monoclinic Sc2InAlN4 (Pm, No. 6), ε_[010] = +1%, uniaxial by DFT-r2SCAN → longest N–neighbour distance in the first coordination sphere 2.209 angstrom, mean transverse strain ε_trans -0.425 %